{"compound": "SiO2/Si(110) stack", "system": "O atom (bonded to 2 Si at 1.62 to 1.64 Å with an angle of 135°; 3.7 Å from the defect's centre; 0.2 Å into the amorphous SiO2 from the interface) at interstitial H (charge +1; 1.7 Å into the Si from the interface) in a stack", "method": "HSE06 ΔSCF", "remark": "atoms' shifts narrowly missed their lab check; one small model of the interface", "O 1s core-level shift with respect to the mean binding energy in the interior of a-SiO2 without the defect [eV]": -0.46}
{"compound": "bare Mo(110)", "system": "O atom (bonded to C and Si, and to Mo of the surface; one of 2 alike) of intact adsorbed (3-aminopropyl)triethoxysilane, coverage 0.65 per nm²", "method": "r2SCAN ΔSCF on r2SCAN+rVV10 geometries", "remark": "not checked against measurements", "core-level O 1s binding-energy shift (relative to O bonded to C and Si in gaseous APTES, after adding the adsorbate-free surface's work function) [eV]": 0.39, "initial-state part of the O 1s shift (relative to O bonded to C and Si in gaseous APTES, after adding the adsorbate-free surface's work function) [eV]": 2.94, "final-state (screening) part of the O 1s shift (relative to O bonded to C and Si in gaseous APTES, after adding the adsorbate-free surface's work function) [eV]": -2.55}
{"compound": "beta-Ga2O3", "space_group": "C2/m", "system": "Te on O's site, charge +2, on the O site with 3 Ga at 1.84 to 1.94 Å, atom: O with 2 Ga at 1.93 to 2.08 Å and 1 Te at 2.04 Å, 2.0 Å from the defect", "method": "HSE06 ΔSCF on r2SCAN geometries", "remark": "such values missed their lab check", "O 1s BE shift referenced to the same crystallographic site in the pristine host [eV]": 1.62, "O 1s core-level shift with respect to the site-averaged pristine bulk value [eV]": 1.39}
{"compound": "SiO2/GaN(1-100)", "system": "O atom (bonded to 2 Si at 1.66 to 1.85 Å and 1 Ga at 1.93 Å; 4.0 Å from the defect's centre; 0.5 Å into the amorphous SiO2 from the interface) at an O vacancy (charge +2; 1.4 Å into the amorphous SiO2 from the interface) in a stack", "method": "HSE06 ΔSCF", "remark": "atoms' shifts narrowly missed their lab check; one small model of the interface; not converged with the cell's size", "O 1s core-level shift with respect to the mean binding energy in the interior of a-SiO2 without the defect [eV]": 1.18}
{"compound": "amorphous In-Ga-Zn oxide (In:Ga:Zn = 1:3:6)", "system": "O atom (neighbours Zn at 1.91 Å (which has 4 O), Zn at 1.94 Å (4 O), In at 2.14 Å (5 O), In at 2.37 Å (4 O); 3.3 Å from the defect) at an O vacancy holding one H (charge -1; as H on metal; the missing O was bonded to 3 In and 1 Zn; nearest metals In at 2.1 Å, Zn at 2.3 Å, In at 2.4 Å, In at 2.4 Å and In at 3.1 Å)", "method": "r2SCAN ΔSCF", "remark": "not checked against measurements; a learned potential made the glass; it may ionize in a larger cell; metals trap two of the electrons, and in HSE06 such forms are almost never as stable as charge +1; without the cell's charged background, about 0.2 eV higher per unit of positive charge", "O 1s core-level shift (CLS) from the mean O binding energy in the pristine film [eV]": -0.86}
{"compound": "amorphous In-Ga-Zn-O (In:Ga:Zn = 4:1:1)", "system": "O atom (of those within 4 Å) whose 1s level changes most at an O vacancy holding one H (charge -1; with two electrons trapped on metals)", "method": "r2SCAN ΔSCF", "remark": "not checked against measurements; a learned potential made the glass; without the cell's charged background, about 0.2 eV higher per unit of positive charge; most sites may ionize in a larger cell; some sites aren't minima in HSE06; some sites include a lasting rearrangement of the glass; most sites are probably less stable than at charge +1", "O 1s ⟨ΔE_b⟩ over the 3 sites with bonds to 4 In (zero at the mean O binding energy of the film without defects) [eV]": -0.36}
{"compound": "amorphous In-Zn oxide (In:Zn = 1:3)", "system": "O atom (neighbours Zn at 1.97 Å (which has 4 O), Zn at 2.11 Å (4 O), In at 2.18 Å (5 O), In at 2.26 Å (6 O); 2.54 Å from the defect) at interstitial H (charge -1; as H on metal; nearest metals Zn at 1.6 Å, In at 1.9 Å, Zn at 2.4 Å, Zn at 3.1 Å and Zn at 3.4 Å)", "method": "r2SCAN ΔSCF", "remark": "not checked against measurements; a learned potential made the glass; usually not the lowest form at this charge; without the cell's charged background, about 0.2 eV higher per unit of positive charge", "O 1s core-level shift (CLS) from the mean O binding energy in the pristine film [eV]": -0.77}
{"compound": "α-quartz GeO2", "space_group": "P3121", "system": "F on O's site next to interstitial H, charge 0, atom: O with 2 Ge at 1.76 to 1.79 Å, 2.6 Å from the defect", "method": "HSE06 ΔSCF on r2SCAN geometries", "remark": "such values missed their lab check", "O 1s core-level shift relative to the perfect crystal [eV]": -0.36}
{"compound": "amorphous Al2O3/amorphous In3GaZn2O8 heterostructure", "system": "O atom (bonded to 3 Al at 1.79 to 1.85 Å; 2.6 Å from the defect's centre; 3.0 Å into the amorphous Al2O3 from the interface) at an O vacancy (charge +2; 2.1 Å into the amorphous Al2O3 from the interface) in a stack", "method": "r2SCAN ΔSCF on HSE06 geometries", "remark": "atoms' shifts narrowly missed their lab check; one small model of the interface; includes a wider rearrangement of the stack; atoms move off their sites", "XPS binding-energy shift of O 1s from the same atom's defect-free value [eV]": 1.31}
{"compound": "Al2O3/GaN(0001)", "system": "O atom (bonded to 3 Al at 1.81 to 1.97 Å; 1.6 Å from the defect's centre; 3.4 Å into the amorphous Al2O3 from the interface at the N face (000-1) of GaN) at interstitial H (charge +1; 2.1 Å into the amorphous Al2O3 from the interface at the N face (000-1) of GaN) in a stack", "method": "r2SCAN ΔSCF on HSE06 geometries", "remark": "atoms' shifts narrowly missed their lab check; one small model of the interface; the glass has partly ordered; includes a wider rearrangement of the stack", "XPS binding-energy shift of O 1s from the same atom's defect-free value [eV]": 1.10}
{"compound": "amorphous In-Ga-Zn-O (In:Ga:Zn = 4:2:3)", "system": "O atom (neighbours Ga at 1.86 Å (which has 4 O), Zn at 1.92 Å (4 O), Zn at 2.05 Å (5 O); 2.64 Å from the defect) at an O vacancy with one H 2.7 Å away (charge -1; as H on metal; the missing O was bonded to 1 In, 1 Ga and 1 Zn; the metals nearest to the vacant site are Zn at 1.8 Å, In at 1.8 Å, In at 2.8 Å, In at 2.9 Å and Ga at 3.1 Å)", "method": "LAK ΔSCF on r2SCAN geometries", "remark": "not checked against measurements; a learned potential made the glass; metals trap two of the electrons, and in HSE06 such forms are almost never as stable as charge +1; without the cell's charged background, about 0.2 eV higher per unit of positive charge", "O 1s core-level shift (CLS) from the mean O binding energy in the pristine film [eV]": -0.39}
{"compound": "metal-insulator-metal stack (amorphous SiO2, Ru(0001) electrodes, O excess of 1.1 atoms/nm²)", "system": "added O atom (bonded to 4 Ru at 1.91 to 1.93 Å; 3.5 Å into the electrode from the electrode's outer plane) at interstitial O (3.5 Å into the electrode from the electrode's outer plane) in a stack", "method": "r2SCAN ΔSCF", "remark": "atoms' shifts narrowly missed their lab check; one small model of the interface; the shift's zero is unsure by a few tenths of an eV; includes this model's interface dipole", "ΔE_B(O 1s) relative to the mean E_B 3 to 5.5 Å from the metal in amorphous SiO2 without the defect [eV]": -0.60}